Calculated properties

When Ta2Be [I4/mcm] is calculated with DFT-r2SCAN, the unscreened plasma energy of free electrons is 4.28 eV, the least unscreened plasma energy over polarisations is 3.96 eV, the lowest plasmon is 8.98 eV, the plasmonic quality −ε1/ε2 at 633 nm is 0.10, the sunlight absorbed by an opaque piece is 41 % and the daylight through a 10 nm film is 24 %.

We ran r2SCAN+rVV10 on Y8Te4Se3S [R-3m] and found that its unscreened plasma energy of free electrons is 2.39 eV, its least unscreened plasma energy over polarisations is 1.42 eV, its lowest plasmon is 16.39 eV, its plasmonic quality −ε1/ε2 at 633 nm is 0.31, its sunlight absorbed by an opaque piece is 49 % and its daylight through a 10 nm film is 51 %.

When Pd6CuZn2 [Fmmm] is calculated with DFT-r2SCAN, the unscreened plasma energy of free electrons is 6.16 eV, the least unscreened plasma energy over polarisations is 6.05 eV, the plasmonic quality −ε1/ε2 at 633 nm is 0.51, the sunlight absorbed by an opaque piece is 34 %, the daylight through a 10 nm film is 29 % and the width of hyperbolic range is 0.00 eV.

When Ca2MgRh5Si2 [P4/mbm] is calculated with DFT-r2SCAN, the unscreened plasma energy of free electrons is 3.48 eV, the least unscreened plasma energy over polarisations is 2.87 eV, the lowest plasmon is 12.93 eV, the plasmonic quality −ε1/ε2 at 633 nm is 0.27, the sunlight absorbed by an opaque piece is 43 % and the daylight through a 10 nm film is 30 %.

When Mg3Pt2Ge3 [Cmcm] is calculated with DFT-r2SCAN, the unscreened plasma energy of free electrons is 4.79 eV, the least unscreened plasma energy over polarisations is 3.98 eV, the lowest plasmon is 16.09 eV, the plasmonic quality −ε1/ε2 at 633 nm is 0.08, the sunlight absorbed by an opaque piece is 41 % and the daylight through a 10 nm film is 28 %.

When ZrAg9 [C2/m] is calculated with DFT-r2SCAN, the unscreened plasma energy of free electrons is 4.19 eV, the least unscreened plasma energy over polarisations is 3.68 eV, the lowest plasmon is 8.64 eV, the plasmonic quality −ε1/ε2 at 633 nm is 0.31, the sunlight absorbed by an opaque piece is 35 % and the daylight through a 10 nm film is 20 %.

We ran DFT-r2SCAN on Sr3Pt4Al4 [I-43m] and found that its unscreened plasma energy of free electrons is 3.22 eV, its lowest plasmon is 10.80 eV, its plasmonic quality −ε1/ε2 at 633 nm is 0.00, its sunlight absorbed by an opaque piece is 41 %, its daylight through a 10 nm film is 25 % and its mean interband ε2 from 800 to 2500 nm is 32.

When WPt2 [Cmcm] is calculated with DFT-r2SCAN, the unscreened plasma energy of free electrons is 4.02 eV, the least unscreened plasma energy over polarisations is 2.51 eV, the sunlight absorbed by an opaque piece is 42 %, the daylight through a 10 nm film is 12 %, the width of hyperbolic range is 0.00 eV and the mean interband ε2 from 800 to 2500 nm is 30.

We ran DFT-r2SCAN on Sc4Ir3Al16 [P4/mmm] and found that its unscreened plasma energy of free electrons is 2.79 eV, its least unscreened plasma energy over polarisations is 1.99 eV, its lowest plasmon is 16.41 eV, its sunlight absorbed by an opaque piece is 44 %, its daylight through a 10 nm film is 20 % and its width of hyperbolic range is 0.00 eV.

When Fe2IrB [Cmcm] is calculated with DFT-r2SCAN, the unscreened plasma energy of free electrons is 4.37 eV, the least unscreened plasma energy over polarisations is 4.24 eV, the plasmonic quality −ε1/ε2 at 633 nm is 0.01, the sunlight absorbed by an opaque piece is 38 %, the daylight through a 10 nm film is 18 % and the width of hyperbolic range is 0.00 eV.

When TaCrSi4 [C2/m] is calculated with DFT-r2SCAN, the unscreened plasma energy of free electrons is 3.81 eV, the least unscreened plasma energy over polarisations is 2.76 eV, the lowest plasmon is 21.30 eV, the sunlight absorbed by an opaque piece is 52 %, the daylight through a 10 nm film is 19 % and the width of hyperbolic range is 0.00 eV.

When YIr2Si2 [I4/mmm] is calculated with DFT-r2SCAN, the unscreened plasma energy of free electrons is 4.47 eV, the least unscreened plasma energy over polarisations is 3.85 eV, the lowest plasmon is 18.20 eV, the sunlight absorbed by an opaque piece is 48 %, the daylight through a 10 nm film is 32 % and the width of hyperbolic range is 0.00 eV.

We ran DFT-r2SCAN on Sc2MgAu4Sn [R-3m] and found that its unscreened plasma energy of free electrons is 4.26 eV, its lowest plasmon is 11.84 eV, its plasmonic quality −ε1/ε2 at 633 nm is 0.44, its sunlight absorbed by an opaque piece is 37 %, its daylight through a 10 nm film is 28 % and its width of hyperbolic range is 0.00 eV.

When Sn6P2TeSe3 [C2/m] is calculated with r2SCAN+rVV10, the unscreened plasma energy of free electrons is 4.48 eV, the least unscreened plasma energy over polarisations is 4.08 eV, the lowest plasmon is 0.99 eV, the width of clear window above plasmon is 0.00 eV, the sunlight absorbed by an opaque piece is 38 % and the daylight through a 10 nm film is 8 %.

When TmRu3B2 [P6/mmm] is calculated with DFT-r2SCAN, the unscreened plasma energy of free electrons is 4.55 eV, the least unscreened plasma energy over polarisations is 3.89 eV, the plasmonic quality −ε1/ε2 at 633 nm is 0.24, the sunlight absorbed by an opaque piece is 38 %, the daylight through a 10 nm film is 33 % and the mean interband ε2 from 800 to 2500 nm is 43.

When AuSb [P63/mmc] is calculated with DFT-r2SCAN, the unscreened plasma energy of free electrons is 7.99 eV, the least unscreened plasma energy over polarisations is 7.77 eV, the lowest plasmon is 12.50 eV, the plasmonic quality −ε1/ε2 at 633 nm is 0.72, the sunlight absorbed by an opaque piece is 25 % and the daylight through a 10 nm film is 25 %.

When Ce3Ni2Sn7 [Cmmm] is calculated with DFT-r2SCAN, the unscreened plasma energy of free electrons is 2.73 eV, the least unscreened plasma energy over polarisations is 1.76 eV, the lowest plasmon is 13.56 eV, the plasmonic quality −ε1/ε2 at 633 nm is 0.03, the sunlight absorbed by an opaque piece is 41 % and the daylight through a 10 nm film is 22 %.

We ran DFT-r2SCAN on PdPtAu [P3m1] and found that its unscreened plasma energy of free electrons is 6.47 eV, its least unscreened plasma energy over polarisations is 5.98 eV, its plasmonic quality −ε1/ε2 at 633 nm is 0.77, its sunlight absorbed by an opaque piece is 27 %, its daylight through a 10 nm film is 24 % and its width of hyperbolic range is 0.00 eV.

We ran DFT-r2SCAN on RhPt6Au [P4/mmm] and found that its unscreened plasma energy of free electrons is 6.33 eV, its least unscreened plasma energy over polarisations is 5.67 eV, its plasmonic quality −ε1/ε2 at 633 nm is 0.85, its sunlight absorbed by an opaque piece is 23 %, its daylight through a 10 nm film is 17 % and its width of hyperbolic range is 0.00 eV.

We ran DFT-r2SCAN on Ca2Ir2ZnIn3 [Cm] and found that its unscreened plasma energy of free electrons is 4.30 eV, its least unscreened plasma energy over polarisations is 2.32 eV, its lowest plasmon is 12.62 eV, its plasmonic quality −ε1/ε2 at 633 nm is 0.23, its sunlight absorbed by an opaque piece is 41 % and its daylight through a 10 nm film is 32 %.

We ran DFT-r2SCAN on SrPtZnGe2 [I-4m2] and found that its unscreened plasma energy of free electrons is 5.10 eV, its least unscreened plasma energy over polarisations is 4.91 eV, its lowest plasmon is 14.21 eV, its sunlight absorbed by an opaque piece is 46 %, its daylight through a 10 nm film is 32 % and its width of hyperbolic range is 0.00 eV.

When La3YS4 [Cmmm] is calculated with DFT-r2SCAN, the unscreened plasma energy of free electrons is 5.31 eV, the lowest plasmon is 12.01 eV, the plasmonic quality −ε1/ε2 at 633 nm is 1.6, the sunlight absorbed by an opaque piece is 34 %, the daylight through a 10 nm film is 74 % and the width of hyperbolic range is 0.00 eV.

When RuGa6 [Cmcm] is calculated with DFT-r2SCAN, the unscreened plasma energy of free electrons is 3.22 eV, the least unscreened plasma energy over polarisations is 2.45 eV, the lowest plasmon is 14.98 eV, the sunlight absorbed by an opaque piece is 38 %, the daylight through a 10 nm film is 11 % and the width of hyperbolic range is 0.00 eV.

We ran DFT-r2SCAN on Ti2NbP2 [P4/mbm] and found that its unscreened plasma energy of free electrons is 3.88 eV, its least unscreened plasma energy over polarisations is 3.22 eV, its lowest plasmon is 20.28 eV, its plasmonic quality −ε1/ε2 at 633 nm is 0.07, its sunlight absorbed by an opaque piece is 41 % and its daylight through a 10 nm film is 28 %.

When Y2Au3Al4Si2 [Cmmm] is calculated with DFT-r2SCAN, the unscreened plasma energy of free electrons is 4.51 eV, the least unscreened plasma energy over polarisations is 3.17 eV, the lowest plasmon is 15.51 eV, the plasmonic quality −ε1/ε2 at 633 nm is 0.30, the sunlight absorbed by an opaque piece is 40 % and the daylight through a 10 nm film is 34 %.

We ran DFT-r2SCAN on La3Ru2 [R-3c] and found that its unscreened plasma energy of free electrons is 2.83 eV, its least unscreened plasma energy over polarisations is 2.63 eV, its lowest plasmon is 9.65 eV, its sunlight absorbed by an opaque piece is 45 %, its daylight through a 10 nm film is 19 % and its width of hyperbolic range is 0.00 eV.

We ran DFT-r2SCAN on ScZnGa2 [Cmcm] and found that its unscreened plasma energy of free electrons is 4.39 eV, its least unscreened plasma energy over polarisations is 4.08 eV, its lowest plasmon is 14.26 eV, its sunlight absorbed by an opaque piece is 42 %, its daylight through a 10 nm film is 18 % and its width of hyperbolic range is 0.00 eV.

We ran DFT-r2SCAN on Ba2PdZn6Al [R-3m] and found that its unscreened plasma energy of free electrons is 2.91 eV, its lowest plasmon is 10.45 eV, its plasmonic quality −ε1/ε2 at 633 nm is 0.41, its sunlight absorbed by an opaque piece is 37 %, its daylight through a 10 nm film is 25 % and its width of hyperbolic range is 0.00 eV.

We ran DFT-r2SCAN on Mg4PdPt [C2/m] and found that its unscreened plasma energy of free electrons is 6.67 eV, its least unscreened plasma energy over polarisations is 6.39 eV, its lowest plasmon is 11.04 eV, its plasmonic quality −ε1/ε2 at 633 nm is 0.91, its sunlight absorbed by an opaque piece is 27 % and its daylight through a 10 nm film is 35 %.

We ran DFT-r2SCAN on Pd4InBi [C2/m] and found that its unscreened plasma energy of free electrons is 5.54 eV, its least unscreened plasma energy over polarisations is 5.22 eV, its plasmonic quality −ε1/ε2 at 633 nm is 0.66, its sunlight absorbed by an opaque piece is 34 %, its daylight through a 10 nm film is 31 % and its width of hyperbolic range is 0.00 eV.

When MgAl3Ge3 [R-3] is calculated with DFT-r2SCAN, the unscreened plasma energy of free electrons is 3.66 eV, the least unscreened plasma energy over polarisations is 3.50 eV, the lowest plasmon is 15.26 eV, the sunlight absorbed by an opaque piece is 56 %, the daylight through a 10 nm film is 30 % and the width of hyperbolic range is 0.00 eV.

When CoBe [Pm-3m] is calculated with DFT-r2SCAN, the unscreened plasma energy of free electrons is 7.22 eV, the lowest plasmon is 20.20 eV, the plasmonic quality −ε1/ε2 at 633 nm is 0.03, the sunlight absorbed by an opaque piece is 35 %, the daylight through a 10 nm film is 26 % and the mean interband ε2 from 800 to 2500 nm is 11.